First-principles data

1. Sc4CBi2 [I4/mmm, tetragonal]: r2SCAN plasma frequency 2.51 eV, rms Fermi velocity 2.69 ×10⁵ m/s, resistivity times mean free path 23.1 ×10⁻¹⁶ Ω m², lowest plasma frequency 1.90 eV, highest plasma frequency 2.76 eV, resistivity times mean free path along best axis 19.6 ×10⁻¹⁶ Ω m²
2. Hf2Zn2Ga [Cmmm, orthorhombic]: r2SCAN states at the Fermi level 0.39 per eV per atom